## orthorhombic Cs3CdGaS4 (P2_12_12_1)
HSE06 results
computed band gap Eg: 3.5 eV

## trigonal LuAu3In2 (P-3m1)
r2SCAN results
bandwidth of hyperbolic dispersion: 0.00 eV
metric chroma (C*): 3
CIELAB lightness: 89
CIELAB red–green component: -2
color coordinate b*: 2
smallest eigenvalue of the plasma frequency tensor: 5.60 eV

## cubic TlIn2S4 (Fd-3m)
r2SCAN results
computed band gap Eg: 0.0 eV

## hexagonal Co3SnGe2 (P6/mmm), spin-orbit: if heavy
Ziman's formula (on r²SCAN's electron-phonon coupling, with PBEsol's spin-orbit correction) results
d ln ρe-ph/dT at T = 300 K (r2SCAN, SOC-corrected where applicable): 0.364 % per K

## Al3CrS6 (R3)
Boltzmann equation in r²SCAN results
remark: without scattering by spins
κL anisotropy (max/min) at 300 K from the r²SCAN phonon BTE: 1.46
300 K lattice thermal conductivity (LTC) in the lowest-κ direction from r2SCAN Boltzmann transport calculations: 5.32 W/m·K
r2SCAN BTE lattice thermal conductivity at 300 K, averaged over x, y and z: 6.97 W/m·K
r2SCAN orientationally averaged lattice thermal conductivity κ_lat for 20 nm grains at 300 K: 3 W/m·K

## tetragonal TiV2Pt (P4_2/mmc)
r2SCAN results
bulk elastic modulus: 193 GPa

## SrHgO2 (R-3m)
HSE06 results
n-type Fermi surface complexity factor Nv*K* from HSE06: 5.8
HSE06 conduction-band effective mass in the light-mass direction: 0.62 m_0
HSE06 electron effective mass along the heaviest direction: 1.64 m_0
smallest HSE06 direct gap between the first and second conduction bands near the band edge: 2.24 eV
assured electron Fermi-surface complexity factor Nv*K* at the HSE06 level: 1.2
assured m*_DOS,e (HSE06): 0.74 m_0

## monoclinic Tl2Ag2HgZn3As4Se12 (C2)
r²SCANh results
average volume per atom: 26 Å³/atom

## monoclinic CsAlSeS (Cc), (010) face
r2SCAN results
E_surf: 0.1 J/m^2

## orthorhombic GeWO4 (Cmmm)
r²SCANh results
enthalpy of formation: -1.9 eV atom⁻¹

## monoclinic Lu2Be2CoAlO8 (P2_1/c), temperature: 300
Boltzmann equation in r²SCAN results
r2SCAN BTE lattice thermal conductivity at 300 K, averaged over x, y and z: 13.09 W/m·K
lattice thermal conductivity along the least conductive direction at 300 K (r2SCAN): 10.0 W/m·K
κL anisotropy (max/min) at 300 K from the r²SCAN phonon BTE: 1.46
average phonon linewidth-to-frequency ratio at 300 K from the Boltzmann transport equation with r2SCAN: 0.97 %
wave-like tunneling fraction of the lattice thermal conductivity at 300 K from the Boltzmann transport equation with r2SCAN: 2.97 %

## orthorhombic DyThNi4 (Pmmm)
r²SCAN, from the optical spectrum results
ħω_p (Drude): 3.14 eV

## tetragonal ordered Mg0.5Zn0.5Te (P-4m2)
r²SCAN+rVV10 results
mass density: 4.66 g/cc
decomposition energy ΔEd (compound minus competing phases): 21 meV per atom
cohesive energy Ec: 2.89 eV atom⁻¹

## hexagonal ScNb3O6 (P6_322)
SCAN results
net magnetization: 0.0 Bohr magnetons per atom

## monoclinic Cs4Hg3Zn3Ge2Se12 (C2/c)
r2SCAN results
modulus of elasticity in shear: 11 GPa
Young's modulus E: 30 GPa

## Ba16Ga8TaNb7O48 (I4mm)
r2SCAN results
bulk elastic modulus: 166 GPa

## orthorhombic AuGaTe2 (Ibam), temperature: 600, bands: hse06, carriers: electrons, doping: 19
strained cells' stresses (r²SCAN) results
longitudinal elastic constant supplied to AMSET: 35 GPa

## trigonal CsKZn2As2 (P-3m1)
r²SCAN+rVV10 results
bulk elastic modulus: 37 GPa

## tetragonal CaCoGe (P4/nmm)
r2SCAN results
enthalpy of formation: -0.4 eV atom⁻¹

## monoclinic BaCa6Pd3O12 (C2)
r2SCAN results
enthalpy of formation: -2.3 eV atom⁻¹

## cubic Ge(BO3)Cl (P2_13)
HSE06 results
computed minimum direct band gap: 6.63 eV
mass density: 2.22 g/cc
decomposition energy ΔEd (compound minus competing phases): 8 meV per atom

## tetragonal Be5Ge2Si3N10 (P-4m2)
HSE06 results
enthalpy of formation: -1.0 eV atom⁻¹

## tetragonal PdPt2S3 (P4_2/mmc)
r2SCAN results
mass density: 8.76 g/cc
decomposition energy ΔEd (compound minus competing phases): 2 meV per atom
cohesive energy Ec: 4.57 eV atom⁻¹

## BaLaIr3Ge5 (P4mm), gap: HSE06
Meep, on r²SCAN results
mask-induced best-focus difference between two pitches: 6.7 nm
contrast for dense lines and spaces on the mask: 95.4 %